Calculated properties

antipolar o-ZrO2 (211) film (Pbca, freestanding, 5 cation layers thick), reference cell for hkl: 10.1 × 5.3 × 5.1 Å, adsorbate loading per face: 8 H2O per 91 Å² by r2SCAN+rVV10 (remark: not checked against measurements) => deviation of the cation interplanar spacing d_1,2 from its bulk value (planes indexed from the surface, averaged over the two film surfaces) -0.2 %, deviation of the cation interplanar spacing d_2,3 from its bulk value (planes indexed from the surface, averaged over the two film surfaces) 0.1 %
free-standing HfO2 slab (parent phase: non-polar orthorhombic Pbcn, orientation: (100), cation layers: 6), indexed with a = 4.9 Å, b = 5.7 Å, c = 5.2 Å, clean slab biaxially strained by -3% by r2SCAN+rVV10 (remark: this method missed its lab check; the film left that phase as it relaxed, and what it became depends on the search) => deviation of the cation interplanar spacing d_1,2 from its bulk value (planes indexed from the surface, averaged over the two film surfaces) -12.4 %, deviation of the cation interplanar spacing d_2,3 from its bulk value (planes indexed from the surface, averaged over the two film surfaces) 9.6 %, deviation of the cation interplanar spacing d_3,4 from its bulk value (planes indexed from the surface, averaged over the two film surfaces) -10.8 %
unsupported (110) nanosheet comprising 8 cationic layers of t-Hf0.5Zr0.5O2 (P42/nmc), hkl for a 3.6 × 3.6 × 5.2 Å cell, Hf/Zr planes alternating, 2 × (O → 2 F) per face per 26 Å² by r2SCAN+rVV10 (remark: not checked against measurements; it may have no barrier to the lower form; only metastable) => Δd_1,2/d_bulk (cation layers counted from the higher-vacuum-level face) 6.6 %, Δd_2,3/d_bulk (cation layers counted from the higher-vacuum-level face) -5.9 %, Δd_3,4/d_bulk (cation layers counted from the higher-vacuum-level face) 6.2 %, Δd_4,5/d_bulk (cation layers counted from the higher-vacuum-level face) -2.2 %, Δd_5,6/d_bulk (cation layers counted from the higher-vacuum-level face) 0.5 %, Δd_6,7/d_bulk (cation layers counted from the higher-vacuum-level face) -1.6 %